Calculated properties

[HISS+SOC] tetragonal ordered Cs0.5Rb0.5CaBi (#99): calculated minimum direct band gap = 1.305 eV
[HSE] AgAlO2 (P63/mmc), +3.38% shear strain between [11-20] and [0001]: calculated minimum direct band gap = 4.143 eV